{"formula": "corundum (aluminum oxide)", "case": "vacancy–H defect pair (V_O–H_i), charge-state-specific ground-state geometry", "xc": "HSE", "remark": "not checked against measurements", "change in defect formation energy at -1.5% volumetric strain under hydrostatic deformation, charge state -3, Fermi level at the VBM [meV]": 379, "change in defect formation energy at +1.5% volumetric strain under hydrostatic deformation, charge state -3, Fermi level at the VBM [meV]": -393, "formation enthalpy change of the defect in charge state -3 with +2% equibiaxial strain in the (001) plane, Fermi energy at the valence-band edge [meV]": -1419, "formation enthalpy change of the defect in charge state -3 with uniaxial loading along [100] to -1% strain, preferred orientation, Fermi energy at the valence-band edge [meV]": -50, "formation enthalpy change of the defect in charge state -3 with uniaxial loading along [100] to +1% strain, preferred orientation, Fermi energy at the valence-band edge [meV]": -394}
{"formula": "the gas-phase addition WO2Cl2 + NH3 → W(NH2O)(OH)Cl2", "xc": "PW6B95-D3(BJ)//ωB97X-D3(BJ)", "remark": "not checked against measurements; DFT didn't confirm the whole path; part of the path wasn't followed, so the barrier may be higher; strong spin-orbit coupling is left out", "singlet TS enthalpy at 298 K with respect to the isolated reactants (step 2 of 2) [kJ mol⁻¹]": 380.5}
{"formula": "amorphous SiO2 with 4.1 × 10¹⁴ Si-CH3 groups/cm²", "case": "etch step (*O)3Si(CH3) + HF(g) + NH3(g) → (*O)3SiF + CH4(g) + NH3(g) (HF replacing CH3, with NH3 as the proton's relay), reaction site: Si, initial bonds to O: 1.61, 1.64 and 1.66 Å, to C: 1.84 Å, bond broken: 1.84 Å, cell area: 1.45 nm²", "xc": "r²SCAN+rVV10", "remark": "may include the release of crowding strain; one patch of a glass that a learned potential made; one site of one small amorphous model", "ΔZPE of reaction (isolated reactants to isolated products) [eV]": 0.04}
{"formula": "non-crystalline Si3N4 with 4.3 surface NH2 and 4.3 surface NH per square nanometer", "case": "dicarbonyl(methylcyclopentadienyl)(nitrosyl)molybdenum adsorbed on a full inhibitor layer of acetylacetone (enol) (bound by Hacac + NH2* → C5H7O2* + NH3; 3.4 per nm²), 1.16 nm² supercell, gas pressure 10 Pa", "xc": "transition-state theory on HSE06-D3(BJ)//r²SCAN+rVV10", "remark": "not checked against measurements; one patch of a glass that a learned potential made; the slab has a lower form; with estimated vibrations", "base-10 logarithm of the equilibrium fractional coverage of the intact adsorbate at 250 °C, without reactions": -8.6}
{"formula": "CdAuSr", "sg": "Pnma", "case": "cell setting with b < a < c", "xc": "r²SCAN", "cell length a [angstrom]": 7.698, "b lattice parameter [angstrom]": 4.566, "lattice parameter c [angstrom]": 8.905}
{"formula": "Co(0001)-mediated cleavage SiH2N(C(CH3)(NCH(CH3)2))(CH(CH3)2)_ads → iPr-amd_ads + SiH2_ads", "case": "iPr-amd: N,N'-diisopropylacetamidinate", "xc": "rev-vdW-DF2", "remark": "not checked against measurements", "energy of reaction with all species adsorbed separately [eV]": -0.07}
{"formula": "hydroxylated wurtzite ZnO(0001) with 5.6×10¹⁴ cm⁻² bridging OH groups", "case": "reaction O-H* + ZrCp(NMe2)3 → O-Zr(C5H5)(NMe2)2* + HNMe2 (first ligand exchange), in-plane supercell area 1.08 nm²", "xc": "r²SCAN+rVV10", "remark": "other bonds change too; the polar slab has an unscreened field", "Bader charge of the reacting O atom at the transition state [e]": -1.27, "Bader charge of the reacting H atom at the transition state [e]": 0.57, "Bader charge of the reacting Zr atom at the transition state [e]": 2.43, "Bader charge of the reacting N atom at the transition state [e]": -1.21}
{"formula": "clean Cu(111) surface", "case": "reaction RuCp2 → C10H9Ru* + H* (by C-H scission; RuCp2 = bis(cyclopentadienyl)ruthenium) at a full inhibitor layer of ethanol (bound by EtOH → C2H5O* + ½ H2; 4.7 per nm²), less one molecule per cell,, in-plane cell area 1.48 nm²", "xc": "optB88-vdW//r²SCAN+rVV10", "remark": "not checked against measurements; an unconfirmed saddle; the inhibitors move aside, over an unknown barrier", "saddle-point energy relative to the isolated reactants [eV]": 1.12, "activation barrier relative to the adsorbed state [eV]": 1.89, "ΔETS, inhibited minus uninhibited surface, each at its best site [eV]": 0.72}